Simulation summary

| Formula | Space group | Case | Functional | Remark | Result |
|---|---|---|---|---|---|
| Ta7NbN4 | P3m1 | neutral Ta vacancy (site 5 of 7), 48-atom cell | HSE06 hybrid DFT | - | electronic DOS in a window of about ±0.4 eV centered on the Fermi energy 0.348 states/eV per atom |
| ZnIr2Sn2 | P-3m1 | - | DFT-LDA | - | electronic DOS in a window of about ±0.2 eV centered on the Fermi energy 0.432 states/eV per atom |
| half-Heusler TiPtGe | F-43m | Li substituting for Pt, 1 in 8 | DFT (PBEsol) | doubtful: the moment doesn't fit the electron count, so bands are partly filled on this k-mesh | cell spin magnetic moment 0.538 Bohr magnetons; largest local magnetic moment (spin contribution) 0.057 Bohr magnetons |
| Ca6Pt5Au | Immm | - | HSE06 hybrid DFT | - | theoretical band-gap energy 0.00 eV |
| LaAuAsH | P3m1 | Se substituting for As, 1 in 8 | r2SCAN meta-GGA | - | unit-cell edge length a 4.395 angstrom; c 4.544 angstrom; ⟨d⟩ from the doped site to its 3 NNs 2.912 angstrom; volume change per atom 0.857 % |
| Ti2PdN | P63/mmc | neutral nitrogen vacancy, calculated in a cell of 32 atoms | DFT (PBEsol) | - | electronic DOS in a window of about ±0.4 eV centered on the Fermi energy 0.791 states/eV per atom |
| TiFe2Al5 | I4/mmm | germanium dopant on an aluminum site (13-fold site), 1 out of 20 | r2SCAN meta-GGA | - | unit-cell edge length a 3.853 angstrom; c 15.17 angstrom; ⟨d⟩ from the doped site to its 13 NNs 2.772 angstrom; volume change per atom -0.165 % |
| VFe8Pd3 | Pmmm | - | DFT (PBEsol) | doubtful | theoretical band-gap energy 0.00 eV |
| Sn3As2Se6 | P-3 | lead dopant on a tin site (6-fold site), 1 out of 9 | DFT (PBEsol) | - | electronic DOS in a window of about ±0.4 eV centered on the Fermi energy 0.221 states/eV per atom |
| InGa4AlSb6 | Pm | neutral Ga-on-Sb antisite (site 5 of 6), 24-atom cell, from the pure elements | HSE06 hybrid DFT | doubtful: it includes the strain energy of another functional's geometry | formation energy 1.68 eV |
| Mn4Ru8SbAs3 | Pm-3m | - | DFT (PBEsol) | - | electronic DOS in a window of about ±0.4 eV centered on the Fermi energy 0.607 states/eV per atom; spin polarization around the Fermi energy 76.18 %; largest local magnetic moment (spin contribution) 3.393 Bohr magnetons; spin-orbit-induced magnetic anisotropy energy (positive for an easy axis) 0.000 meV atom⁻¹; MAE per unit volume (positive for easy-axis anisotropy) 0.000 MJ/m³; atomic orbital magnetic moment (most magnetic element) 0.035 Bohr magnetons |
| Al4P2AsSb | P3m1 | (11-20) facet, film thickness 10.0 Å | r²SCAN+rVV10 | - | ionization potential (IP) 5.20 eV |
| In3GaAl3N7 | R3m | neutral indium vacancy (site 3 of 3), calculated in a cell of 42 atoms | r2SCAN meta-GGA | - | cell spin magnetic moment 3 Bohr magnetons; largest local magnetic moment (spin contribution) 0.602 Bohr magnetons |
| AgAlSSe | Cc | - | r2SCAN meta-GGA | - | CBM effective mass 0.20 m₀ |
| MoRu5 | P-6m2 | - | HSEsol | - | electronic DOS in a window of about ±0.4 eV centered on the Fermi energy 0.707 states/eV per atom |
| Ga2Al3N5 | I-4m2 | - | HSE06 hybrid DFT | - | unit-cell edge length a 3.127 angstrom; c 22.05 angstrom |
| NaSr2LaS4 | P2/m | neutral strontium vacancy (site 1 of 2), calculated in a cell of 32 atoms | DFT (PBEsol) | doubtful: the moment doesn't fit the electron count, so bands are partly filled on this k-mesh | cell spin magnetic moment 1.371 Bohr magnetons; largest local magnetic moment (spin contribution) 0.304 Bohr magnetons |
| Ta6Mo3W2Co | Immm | - | HSE12 | - | theoretical band-gap energy 0.00 eV |
| BaPtZn | P63/mmc | (11-20) surface, 6.6 Å film | HSE06 hybrid DFT | doubtful: it includes the strain energy of another functional's geometry | E_surf 0.70 J/m2 |
| ZrCuAl2 | P4/mmm | gallium dopant on an aluminum site, 1 out of 16 | DFT (PBEsol) | - | energy of substitution -0.13 eV |
| InMnI3 | - | (110)-cut slab, roughly 8 angstroms thick, using the ordered phase's crystallographic axes | HSE12 | not the ground state | magnetic moment per atom 1.00 μB/atom |
| Ta3Mo3S5NSe6 | - | atomically thin sheet, intermediate pair configuration | DFT-LDA | doubtful | work function Φ 6.06 eV |
| Pd13Ag3 | Amm2 | neutral palladium vacancy (site 3 of 7), calculated in a cell of 32 atoms | HSE06 hybrid DFT | - | electronic DOS in a window of about ±0.4 eV centered on the Fermi energy 0.890 states/eV per atom |
| VNi2Si3 | P-4m2 | Ti substituting for V, 1 in 4 | r2SCAN meta-GGA | - | unit-cell edge length a 3.805 angstrom; c 5.524 angstrom; ⟨d⟩ from the doped site to its 4 NNs 2.385 angstrom; volume change per atom 0.916 % |